First-principles data

r2SCAN+rVV10 predicts that Co4/Ta(110) (lowest-energy structure lying parallel to the surface) has a shortest Co-Co distance in the cluster of 2.52 angstrom, a shortest adsorbate–Ta(surface) distance of 2.41 angstrom, a Σq_Bader over the cluster atoms of -1.76 e, a net spin magnetisation of the cluster by Hirshfeld partitioning of 6.7 μB and an adhesion energy from a single-point free-cluster reference at the supported geometry (positive if bound) of 12.59 eV. PBEsol gives Co_6 on clean β-Mo2N(001) (lowest-energy structure lying parallel to the surface) (remark: the flat form isn't level) a shortest Co-Co distance in the cluster of 2.22 angstrom, a shortest adsorbate–N(surface) distance of 1.79 angstrom, a Σq_Bader over the cluster atoms of -0.93 e, a net spin magnetisation of the cluster by Hirshfeld partitioning of 6.9 μB and an adhesion energy from a single-point free-cluster reference at the supported geometry (positive if bound) of 15.23 eV. RPBE predicts that Co cluster with 5 atoms on Co(0001) (lowest-energy structure lying parallel to the surface) has a shortest Co-Co distance in the cluster of 2.42 angstrom, a shortest adsorbate–Co(surface) distance of 2.34 angstrom, a Σq_Bader over the cluster atoms of 0.11 e, a net spin magnetisation of the cluster by Hirshfeld partitioning of 10.1 μB and an adhesion energy from a single-point free-cluster reference at the supported geometry (positive if bound) of 9.53 eV. r2SCAN+rVV10 gives Co_2 on single-layer WSe2 (lowest-energy structure lying parallel to the surface) (remark: an atom lies within the surface; the flat form isn't level) a shortest Co-Co distance in the cluster of 2.39 angstrom, a shortest adsorbate–W(surface) distance of 2.23 angstrom, a Σq_Bader over the cluster atoms of 0.28 e, a net spin magnetisation of the cluster by Hirshfeld partitioning of 2.0 μB and an adhesion energy from a single-point free-cluster reference at the supported geometry (positive if bound) of 2.49 eV. r2SCAN+rVV10 predicts that Co_4 on single-layer WS2 (lowest-energy structure lying parallel to the surface) has a shortest Co-Co distance in the cluster of 2.69 angstrom, a shortest adsorbate–S(surface) distance of 1.98 angstrom, a Σq_Bader over the cluster atoms of 1.55 e, a net spin magnetisation of the cluster by Hirshfeld partitioning of 4.3 μB and an adhesion energy from a single-point free-cluster reference at the supported geometry (positive if bound) of 5.10 eV. PBEsol gives a 5-atom cobalt nucleus on clean TiN(111) (Ti-terminated) (lowest-energy structure lying parallel to the surface) (remark: the slab's magnetism may be an artefact) a shortest Co-Co distance in the cluster of 2.38 angstrom, a shortest adsorbate–Ti(surface) distance of 2.29 angstrom, a Σq_Bader over the cluster atoms of -3.06 e, a net spin magnetisation of the cluster by Hirshfeld partitioning of 4.6 μB and an adhesion energy from a single-point free-cluster reference at the supported geometry (positive if bound) of 14.89 eV. r2SCAN+rVV10 predicts that a 3-atom Co cluster on bare monoclinic HfO2(-111) (lowest flat-lying form) has a shortest Co-Co distance in the cluster of 2.27 angstrom, a shortest adsorbate–O(surface) distance of 1.98 angstrom, a Σq_Bader over the cluster atoms of 0.39 e, a net spin magnetisation of the cluster by Hirshfeld partitioning of 5.4 μB and an adhesion energy from a single-point free-cluster reference at the supported geometry (positive if bound) of 4.62 eV. r2SCAN+rVV10 predicts that the Co_5 cluster on a 1T-HfS2 monolayer (most stable three-dimensional or standing geometry) has a shortest Co-Co distance in the cluster of 2.33 angstrom, a shortest adsorbate–S(surface) distance of 2.11 angstrom, a Σq_Bader over the cluster atoms of 1.15 e, a net spin magnetisation of the cluster by Hirshfeld partitioning of 7.8 μB and an adhesion energy from a single-point free-cluster reference at the supported geometry (positive if bound) of 8.08 eV.